Crystal; Symmetry; System; Functional; Result
TaW; Cmmm; (010) surface, 6.9 Å film; r2SCAN meta-GGA; specific surface energy 3.0 J/m²
(010) monoclinic O3 Pb2 surface; No. 14; film thickness 5.8 Å; HSE06@PBE; calculated E_gap 2.2 eV
monoclinic Nb1 Ni1 O4; No. 13; -; GGA-PBEsol; atomic volume 10 Å3/atom
tetragonal In4 N12 Sc7 Y1; No. 107; -; MACE-MPA-0+D3(BJ) (machine-learned potential); E_f -1.3 eV atom⁻¹